Simulation summary

We ran optB88-vdW on VPtTe4 in C2/m (remark: doubtful: it includes the strain energy of another functional's geometry) and found that its formation enthalpy is -0.3 eV/atom. We ran rSCAN on AlGaLu₂O₆ in R3 (in the In₂GaAlO₆ lattice) and found that its theoretical smallest valence-to-conduction band gap at the same k-point is 5.170 eV.